First-principles data

Within DFT-PBE, the B-type scandium(III) oxide(100) surface (4.3 Å thick layer) is found to have an ionization potential of 5.64 eV. A 2D slab of rhombohedral ordered GaTe0.5S0.5 (R3m, rhombohedral) (2L) was studied in r2SCAN+D3(BJ) (remark: doubtful), where its ionization potential equals 5.68 eV.